First-principles data

The band of the antisymmetric deformation of GeH3 bonded to Ge (2 modes per cell) at the reacting site before the step GeH3* → GeH* + H2(g) (at two bonded surface atoms (Ge-GeH3 and Ge-H)) on Si(110) slab with H atoms on the remaining surface sites (simulation cell of 1.3 nm²) was studied in r2SCAN+rVV10 (remark: not checked against measurements), where its infrared intensity (per cell, field normal to the surface) equals 2.2 km/mol.
a free-standing (011) slab of polar orthorhombic (Pca21) Hf0.5Zr0.5O2 with 6 cation layers (c-axis polarization, plane-by-plane Hf/Zr alternation, 1 extra F⁻ on the + surface and as many F in place of O on the − surface per 37 Å² cell) was studied in PBEsol on r2SCAN+rVV10 geometries (remark: not checked against measurements; the bare film is only metastable), where its energy change from the bare film (per pair of charges put on the faces, taking up HF and giving off H2O, negative if favorable) equals -3.928 eV.
Within DFT (r2SCAN), the V_{N}–Ca_{Al} complex in AlN (μ_tot(q = +1) = 1 μB, μ_tot(q = 0) = 0 μB) (remark: such values missed their lab check) is found to have a relaxation energy (charge +1, from the geometry of charge 0) of 1.09 eV, a Huang Rhys factor (charge +1, from the geometry of charge 0) of 37, an effective phonon energy (charge +1, along the +1/0 configuration coordinate) of 26 meV, a relaxation energy (charge 0, from the geometry of charge +1) of 1.30 eV, a Huang Rhys factor (charge 0, from the geometry of charge +1) of 33 and an effective phonon energy (charge 0, along the +1/0 configuration coordinate) of 35 meV.
The etch step (*Ge)(*Si)GeF2 + HF(g) → (*Si)GeF3 + *GeH (HF breaking the Ge-Ge back bond; once the site has reacted with 1 HF) on (100)-oriented Si0.5Ge0.5 with a 2×1 surface whose dimer atoms each carry one H (at the Ge initially bonded to F at 1.75 and 1.77 Å, Si at 2.39 Å and Ge at 2.43 Å, breaking its 2.43 Å bond, 1.22 nm² cell) was studied in r2SCAN+rVV10 (remark: one random arrangement of the alloy), where its length of the new Ge-F bond in the product equals 1.75 Å and its length of the new Ge-H bond in the product equals 1.54 Å.
The complex formed by a vanadium substitutional on Si and a S substitutional on C in 4H-SiC (4H polytype, charge +3, C3v symmetry, atom: the defect's S, with 3 Si and 1 V as neighbours) was studied in RPBE at r2SCAN's lattice, where its single-atom (Einstein) wavenumber (stiffest axis, with all other atoms held) equals 394 cm-1.
An O atom (bonded to 2 Ga and 2 Zn at 1.89 to 2.28 Å) (the higher in coupling of 2 such) in gallium zinc oxide (amorphous, 1 Ga per 1 Zn) (quenched sample no. 4, free of defects) was studied in DFT (r2SCAN) (remark: such values missed their lab check; a learned potential made the glass), where its quadrupole coupling C_Q of ¹⁷O equals 4.09 MHz and its field-gradient asymmetry η equals 0.72.
Ga on As's site next to N on As's site in zinc-blende GaAs in F-43m (charge +1, spin 1/2, about C1 symmetry, nucleus: Ga with 3 As at 2.43 to 2.45 Å and 1 Ga at 2.56 Å, 2.56 Å from the atom with the most spin) was studied in hybrid DFT (HSE06) (remark: the isotropic part lacks core polarization), where its principal ⁶⁹Ga hyperfine value (smallest in size) equals 152 MHz, its principal ⁶⁹Ga hyperfine value (middle in size) equals 153 MHz and its principal ⁶⁹Ga hyperfine value (largest in size) equals 348 MHz.
Within optB86b-vdW on r2SCAN geometries, vacancy-mediated migration of Fe in CoSi2 in Fm-3m (Co-site substitutional–vacancy pair, vacancy also on the Co site) (remark: the same calculation in r2SCAN missed its lab check; an upper bound; a lower path may be missing) is found to have an activation energy of diffusion at a fixed vacancy concentration of 2.20 eV.
Within rev-vdW-DF2 on r2SCAN+rVV10 geometries, the reaction As-Se + NH3 → As-NH2 + H-Se of one molecule with one As-Se bond in a-As2Se3 (lowest among the bonds of this kind examined) (remark: the same calculation in r2SCAN+rVV10 missed its lab check on reaction energies; a learned potential made the glass) is found to have a reaction energy (from the free gas and the empty glass, negative if favourable) of 0.47 eV.
amorphous HfO2 with 6.7 OH per nm², after adsorbing 6.7 HCl per nm² (1.20 nm² cell) was studied in HSE06//r2SCAN+rVV10 (remark: a rebuilt layer, which a real surface needn't reach; one patch of a glass that a learned potential made), where its shift of the vacuum level from the unmodified surface (against the potential deep in the slab) equals 1.76 eV.
An ordered monolayer of the thiol C11H22S (R-SH → RS* + ½ H2, R = undec-10-enyl) on bare Ni(111) surface (1-molecule cell, 4.81 molecules/nm²) was studied in r2SCAN+rVV10 on rev-vdW-DF2 geometries (remark: not checked against measurements), where its reaction energy per molecule (from the uncoated surface and the gas, negative if favourable) equals -2.62 eV and its work function of the uncoated surface equals 5.02 eV.
As_{O} in monoclinic ZrO2 (O site, CN = 4 (Zr), d_avg = 2.21 Å, M = 1 μB (q = +4), 0 μB (q = +3)) was studied in DD-r2SCAN (remark: it has rearranged away from the named sites; one charge is never the lowest (negative U); the host also self-traps holes; such barriers missed their lab check, and real ones can be far lower), where its classical capture barrier from the configuration-coordinate curves (hole capture at charge +3) equals 0.41 eV and its Marcus capture barrier (hole capture at charge +3) equals 0.36 eV.
Hf(NMe2)4 adsorbed on amorphous Si3N4 with 4.3 F and 4.3 NH per nm² (coverage 0.86 × 10¹⁴ cm⁻², molecular state) was studied in rev-vdW-DF2//r2SCAN+rVV10 (remark: not checked against measurements; one small patch, and a learned potential made the glass; the surface is metastable, as it has a lower form), where its adsorption energy (negative if bound) equals -1.18 eV.
Within r2SCAN+rVV10, dicobalt hexacarbonyl tert-butylacetylene adsorbed on hydroxylated bixbyite In2O3(111), with 3.4 bridging OH per nm² (coverage 0.56 × 10¹⁴ cm⁻², molecular state) (remark: not checked against measurements; a bond of the surface opens) is found to have an adsorption energy (negative if bound) of -1.27 eV.
Within HSE06 ΔSCF on r2SCAN+rVV10 geometries, an As atom (bonded to 3 H, and to Al of the surface) of intact adsorbed AsH3 on amorphous Al2O3 with 7.2 F atoms/nm² (at a coverage of 0.90/nm²) (remark: its lab check passed, but had no case like this; one small patch, and a learned potential made the glass; the surface is metastable, as it has a lower form; its calibration, in a metal, may not carry over) is found to have a core-level As 3d5/2 binding energy (from the vacuum level of the adsorbate-free surface, calibrated to one measured line) of 50.14 eV.
Within r2SCAN ΔSCF on r2SCAN+rVV10 geometries, a C atom (in C5H4; bonded to 2 C, and to 3 Rh of the surface) of the adsorbed product of the step C5H5* → C5H4* + H* (earlier: Cp is adsorbed alone) on clean Rh(111) surface (at a coverage of 1.01/nm²) (remark: its lab check passed, but had no case like this; the product may have lower forms) is found to have a core-level C 1s binding energy (from the Fermi level, calibrated to one measured line) of 283.78 eV.